We ran GGA-PBEsol on a sheet of MnFeP2S6 and found that its EA is 4.50 eV.